Simulation summary

According to DFT (PBEsol), ZrVTe8 (P422) (+1% uniaxial strain along [110]) has an average Poisson strain of -0.227 %.

According to DFT (PBEsol), Al3P2As (P3m1) (+1% uniaxial strain along [0001]) has an average Poisson strain of -0.212 %.